First-principles data

pristine Mo(110), surface Mo atom (bonded to 10 Mo, and to Al of the adsorbate; level with the adsorbate-free surface's top heavy atom) beside intact adsorbed AlHMe2, surface concentration Γ = 0.89 nm⁻² by RPBE ΔSCF on r2SCAN+rVV10 geometries (remark: its lab check passed, but had no case like this; partly dissociated, with a bond stretched by over 18%; at best metastable, as a reacted form is lower) -> binding energy of the Mo 3d5/2 photoemission line (zero at the Fermi level, calibrated using one measured line) 227.60 eV, ΔEB(Mo 3d5/2) relative to the substrate line -0.30 eV